Calculated properties

r2SCAN meta-GGA gives RaSc2O4 in Pnma a theoretical Kane energy at the minimum direct band gap of 0.00 eV.

HSEsol gives BeLa$_2$O$_4$ in P2$_1$/c a theoretical band gap of 5.51 eV.

r2SCAN meta-GGA predicts that ThAlGa$_3$BaN$_6$ in P1 has an energy relative to competing phases of 97 meV atom⁻¹.

r2SCAN meta-GGA gives Ti$_4$CoN$_3$ in P6$_3$/mmc (wavelength: 555, thickness: 200) a minimum ħω_p over polarizations of 1.88 eV, a second-highest principal plasma energy divided by the highest of 0.97, an optical reflectivity at a wavelength of 555 nm of 53 %, a localised surface plasmon Q factor (−ε$_1$/ε$_2$) for 555 nm light of 0.21, a CIE L* of 78 and an a* value of 2.

Boltzmann equation in PET-OMat, on a structure that the potential relaxed and DFT didn't gives Mn$_3$Rb$_2$Te$_4$ in Ibam (temperature: 300) (remark: without scattering by spins) a lattice thermal conductivity along the b axis at 300 K from the Boltzmann transport equation with a machine-learning potential of 0.59 W/(m·K) and a lattice thermal conductivity along the c axis at 300 K (BTE, MLIP) of 0.27 W/(m·K).

r2SCAN+rVV10 gives Nb$_2$TiSbTe$_6$ in Fmm2 an enthalpy of formation of -0.56 eV atom⁻¹.

r2SCAN+rVV10 gives Lu$_3$Se$_2$S$_2$ in C2/m an a-axis plasma energy ħω_p of 2.95 eV, a plasma energy along the b direction of 4.30 eV, a plasma frequency along the c axis of 3.14 eV and a maximum plasma frequency over all directions of 4.30 eV.

r2SCAN meta-GGA predicts that the (001) surface of HfSnO4 in P21212 has a γ$_{surf}$ of 1.52 J m⁻².